{"formula": "cubic Si", "sg": "No. 227", "case": "Ti dopant at an Si lattice site, 1/2⟨110⟩{001} Lomer edge dislocation,, Burgers vector 1/2⟨110⟩, line along ⟨110⟩, glide plane (001), core structure: 5/7 ring, one defect per 15.4 Å of line", "xc": "DFT (r2SCAN)", "remark": "this method missed its lab check; the crystal between the cell's cores is strongly sheared", "binding energy to the dislocation (positive if they attract, charge 0) [eV]": 1.32}